DFT results

Task: estimate the optB88-vdW result for MnFeCo$_{2}$Ni$_{8}$ [Fmm2, orthorhombic] (remark: doubtful: it includes the strain energy of another functional's geometry).
Answer: mixing energy relative to FeCoNi$_{4}$ and MnCoNi$_{4}$ in the Pmm2 structure -1.657 meV atom⁻¹